orthorhombic hafnium silicate (HfSiO4) in Cmmm, orthorhombic, (010)-oriented surface, t_film = 13.1 Å; DFT-PBE; ionization energy 7.2 eV
ThPdSn in F-43m, (110) surface, 14.2 Å film; hybrid DFT (HSE06); electron affinity χ 3.3 eV
rhombohedral ordered Cd0.5Hg0.5S0.5Se0.5 in R3m, rhombohedral, substitutional As on the Se site (AsSe), 14.3% As-doped; DFT-PBE; calculated occupied-unoccupied gap 0.000 eV
Hf2SnS6, neutral S vacancy (next to 1 Hf and 2 Sn) in a sheet, 27-atom cell; hybrid DFT (HSE06) (remark: doubtful); ionization energy 6.3 eV
alpha-germanium selenide in Pnma, orthorhombic, ultrathin sheet, 2L; rev-vdW-DF2 (remark: doubtful); energy of cleavage 0.5 J/m2
hexagonal ordered Cd0.5Zn0.5S in P63mc, hexagonal; DFT-PBE; lattice parameter along the a axis 4.004 Å; lattice parameter c 13.21 Å
TaW in Cmmm; DFT-PBE; density of states within about 0.4 eV of the Fermi energy 0.704 states/eV per atom
orthorhombic PdZnAl4 in I222, orthorhombic, at a (100) biaxial strain of -1.2%; DFT-PBE; density of states within about 0.4 eV of the Fermi energy 0.349 states/eV per atom